Task: estimate the PET-OMAD-S (machine-learned potential) result for TaWN2 (Cmc21) (remark: without LO-TO splitting).
Answer: ω_max(Γ) 568 cm-1

Q: What does r²SCAN give for MgSe (R3m) (+1% uniaxial strain along [1-100]) (remark: without LO-TO splitting)?
A: The ω_max(Γ) is 313 cm-1.

Q: What does r²SCAN give for In2TlAl2Sb5 (Imm2) (at 3 GPa) (remark: without LO-TO splitting)?
A: The ω_max(Γ) is 330 cm-1.

Task: estimate the PET-OMat-S (machine-learned potential) result for hafnium digermanide (Fddd) (on the lattice of TiGe2) (remark: without LO-TO splitting).
Answer: ω_max(Γ) 278 cm-1

Task: estimate the PET-OMat-S (machine-learned potential) result for La2Ir2Ag (Immm) (remark: without LO-TO splitting).
Answer: ω_max(Γ) 155 cm-1

Task: estimate the rev-vdW-DF2 result for Pb3Sn3S2Se4 (P-3m1) (remark: without LO-TO splitting).
Answer: ω_max(Γ) 216 cm-1

Q: What does SevenNet-0+D3(BJ) (machine-learned potential) give for LaGaOSe2 (Aem2) (remark: without LO-TO splitting)?
A: The ω_max(Γ) is 440 cm-1.

Q: What does LDA give for Zn2Si (Fm-3m) (remark: without LO-TO splitting)?
A: The ω_max(Γ) is 258 cm-1.

Task: estimate the PBEsol result for Al2NP (Cm) (remark: without LO-TO splitting).
Answer: ω_max(Γ) 637 cm-1

Q: What does LDA give for hexagonal magnesium boron nitride (remark: without LO-TO splitting)?
A: The ω_max(Γ) is 1846 cm-1.

Q: What does PBEsol give for V6ZnSb (Pm-3) (remark: without LO-TO splitting)?
A: The ω_max(Γ) is 273 cm-1.

Q: What does PBEsol give for HgZnSn2Bi4 (I-4) (remark: without LO-TO splitting)?
A: The ω_max(Γ) is 159 cm-1.